| compound | system | method | remark | initial-state Cu 2p core-level binding energy shift relative to the pristine crystal for an atom 1.0 Å from the defect center [eV] | initial-state Cu 2p core-level binding energy shift relative to the pristine crystal for an atom 2.3 Å from the defect center [eV] | initial-state Cu 2p core-level binding energy shift relative to the pristine crystal for an atom 2.4 Å from the defect center [eV] | initial-state Cu 2p core-level binding energy shift relative to the pristine crystal for an atom 2.5 Å from the defect center [eV] | ΔE<sub>B</sub>(Cu 2p) relative to the perfect crystal (initial state, mean of 2 atoms 3.1 Å from the defect centre) [eV] | initial-state Cu 2p core-level binding energy shift relative to the pristine crystal for an atom 3.3 Å from the defect center [eV] |
|---|---|---|---|---|---|---|---|---|---|
| cuprite Cu<sub>2</sub>O | N on the O site paired with Cl on the O site, in the q = 0 charge state | r²SCAN | such values missed their lab check, which had only other elements | 0.06 | 0.10 | 0.11 | 0.05 | -0.04 | -0.04 |